First-principles data

Formula, Symmetry, Method, Largest atomic spin magnetic moment [μ_B]
NiSiO3, C2/c, r²SCAN+rVV10, 1.716